First-principles data

Task: estimate the HSE06 hybrid DFT result for C2O6PbRb [C2/c].
Answer: computed SOC-corrected band gap 0.00 eV

Q: What does HSE06 hybrid DFT give for SrInBi [Pnma]?
A: The computed SOC-corrected band gap is 0.00 eV.

Q: What does r2SCAN meta-GGA give for Sr2MgPd3Sn4 [P-4m2]?
A: The computed SOC-corrected band gap is 0.00 eV.

Q: What does r2SCAN meta-GGA give for FeHf5Sb3 [P-62m]?
A: The computed SOC-corrected band gap is 0.00 eV.

Q: What does r2SCAN meta-GGA give for W2Cr3Ge [R-3m]?
A: The computed SOC-corrected band gap is 0.00 eV.

Q: What does r2SCAN meta-GGA give for CoGeHf [P-62m]?
A: The computed SOC-corrected band gap is 0.00 eV.

Q: What does HSE06 hybrid DFT give for MgAgBi [R3m]?
A: The computed SOC-corrected band gap is 0.00 eV.

Q: What does r2SCAN meta-GGA give for Hf2Rh6B [Fm-3m]?
A: The computed SOC-corrected band gap is 0.00 eV.